First-principles data

Within r²SCAN+rVV10 on rev-vdW-DF2 geometries, an ordered monolayer of the phosphonic acid C2H7O3P (R-PO(OH)2 → RPO3H* + ½ H2, R = ethyl) on bare Al(111) (3.63 molecules per nm², 1 per cell) (remark: not checked against measurements) is found to have a bare-substrate work function of 4.17 eV.